Calculated properties

formula	system	method	remark	total electron-impact ionization cross section Q_ion(50 eV) [Å²]	total electron-impact ionization cross section Q_ion(70 eV) [Å²]	total electron-impact ionization cross section Q_ion(100 eV) [Å²]	total electron-impact ionization cross section Q_ion(200 eV) [Å²]	total electron-impact ionization cross section Q_ion(500 eV) [Å²]	total electron-impact ionization cross section Q_ion(1000 eV) [Å²]
gaseous LaCp2(SiH3)	name: bis(cyclopentadienyl)(silyl)lanthanum	binary-encounter-Bethe (BEB) theory on Hartree-Fock orbitals with an ωB97M-V threshold	not checked against measurements	31.1	32.1	30.6	23.6	13.6	8.16
gaseous MnCl(CO)2	name: dicarbonylchloromanganese	binary-encounter-Bethe (BEB) theory on G0W0 levels//ωB97X-D3(BJ)	not checked against measurements	12.1	13.1	13.2	11.2	6.99	4.36
gaseous CoCp(NCMe)	name: (acetonitrile)(cyclopentadienyl)cobalt	binary-encounter-Bethe (BEB) theory on G0W0 levels//ωB97X-D3(BJ)	not checked against measurements; a ground state's spin is unsure	20.7	22.3	22.3	18.6	11.5	7.12
gaseous MgCp2(NH3)	name: amminebis(cyclopentadienyl)magnesium	binary-encounter-Bethe (BEB) theory on G0W0 levels//ωB97X-D3(BJ)	not checked against measurements	30.6	31.7	30.3	23.5	13.5	8.15
gaseous Cr(C2H4)(CO)5	name: pentacarbonyl(ethylene)chromium	binary-encounter-Bethe (BEB) theory on G0W0 levels//ωB97X-D3(BJ)	not checked against measurements	22.1	24.4	24.8	21.0	13.0	8.08
gaseous Rh(MeCp)(C4H6)	name: (butadiene)(methylcyclopentadienyl)rhodium	binary-encounter-Bethe (BEB) theory on G0W0 levels//ωB97X-D3(BJ)	not checked against measurements	32.2	33.6	32.5	25.6	15.0	9.08
gaseous Fe(CO)3	name: tricarbonyliron	binary-encounter-Bethe (BEB) theory on G0W0 levels//ωB97X-D3(BJ)	not checked against measurements	11.9	13.3	13.7	12.1	7.81	4.95
gaseous Ni(C2Me2)(CO)3	name: (2-butyne)tricarbonylnickel	binary-encounter-Bethe (BEB) theory on G0W0 levels//ωB97X-D3(BJ)	not checked against measurements	20.3	22.5	23.0	19.9	12.7	8.00
gaseous Fe(allyl)2	name: bis(allyl)iron	binary-encounter-Bethe (BEB) theory on G0W0 levels//ωB97X-D3(BJ)	not checked against measurements	20.2	21.3	20.9	16.9	10.3	6.32
gaseous Cr(CO)4(NH3)	name: amminetetracarbonylchromium	binary-encounter-Bethe (BEB) theory on G0W0 levels//ωB97X-D3(BJ)	not checked against measurements	18.4	20.3	20.6	17.6	10.9	6.81
gaseous TaCl2(NMe2)	name: dichloro(dimethylamido)tantalum	binary-encounter-Bethe (BEB) theory on G0W0 levels//ωB97X-D3(BJ)	not checked against measurements; a ground state's spin is unsure; spin-contaminated	20.3	21.0	20.1	15.6	8.98	5.40
gaseous MoCl3(PMe3)	name: trichloro(trimethylphosphine)molybdenum	binary-encounter-Bethe (BEB) theory on G0W0 levels//ωB97X-D3(BJ)	not checked against measurements; a ground state's spin is unsure	28.9	29.9	28.5	22.0	12.6	7.55